Simulation summary

According to hybrid DFT (HSE06), CuAsTeSe (space group #62) has a calculated min. direct gap of 0.53 eV, a calculated SOC-corrected band gap of 0.47 eV, a crystallographic density D_x of 5.83 g/cm3 and an energy above the convex hull of competing phases of 67 meV atom⁻¹.